Calculated properties

Task: estimate the DFT-r2SCAN result for the N–H complex (N_B–H_i) in h-BN (P6_3/mmc, No. 194) (Cs-symmetric defect with net charge 0, using measured cell parameters).
Answer: hydrogen–nitrogen bond distance in the defect center 1.004 Å, H···A distance (A = nearest acceptor faced by the defect H, here N) 2.013 Å, average N–N bond length over 2 bonds to the defect N 1.418 Å and net integrated spin magnetization 1 μB